First-principles data

1. ZrSnS3Se (Pmn21), sheet, 2 layers: rVV10 (remark: doubtful) ionization potential 6.40 eV
2. ZrNbCN (P3m1), Hf substituting for Zr (site 3 of 3), 16.7% Hf: PBEsol+DMFT largest lasting moment of a d shell in the paramagnet 0.078 μB, largest instantaneous moment of a d shell 1.621 μB
3. triclinic AsNbO4 (P-1), free-standing 2D crystal, layer count 1: MS-B86bl ionization potential 6.41 eV
4. cubic InN, erbium substitutional on indium, 1 in 16: MS-PBEl net spin moment of the cell 3.074 μB, largest spin moment on one atom 2.866 μB
5. rock-salt zirconium carbide, Zr-site Rh (Rh_{Zr}), on 1 of 16 sublattice sites: optB88-vdW (remark: doubtful: it includes the strain energy of another functional's geometry) substitution energy 4.43 eV
6. cubic HfCoNiIn (F-43m), (110)-oriented surface, film thickness 4.4 Å: HSEsol (remark: doubtful) work function 4.28 eV
7. hexagonal Sc3RhAl3Sn2 (P-62m), (10-10)-oriented surface, film thickness 6.0 Å: r2SCAN work function 3.90 eV
8. NaRuBi2O6 (R3), neutral Na interstitial, 30-atom cell: optB88-vdW density of states within about 0.4 eV of the Fermi level 0.507 states/eV per atom
9. monoclinic Ti3Co4Ag (C2/m): HSE06 density of states within about 0.4 eV of the Fermi level 0.469 states/eV per atom
10. monoclinic WSb2S (C2/m), (110)-oriented surface, film thickness 15.6 Å: r2SCAN+SOC work function 4.52 eV
11. rhombohedral W7Co6 (R-3m), (10-11)-oriented surface, film thickness 8.1 Å: HSE06 (remark: doubtful: it includes the strain energy of another functional's geometry) surface energy 3.68 J/m²
12. L10 AuCu (P4/mmm), In substituting for Au, 1 in 16: r2SCAN lattice constant a 2.927 Å, lattice constant c 3.410 Å, mean distance from the doped site to its 12 nearest neighbours 2.786 Å, change in volume per atom 0.596 %